[rev-vdW-DF2] Sc3P [Pnma]: shortest P-Sc interatomic distance = 2.659 Å, d_min(Sc-Sc) = 3.050 Å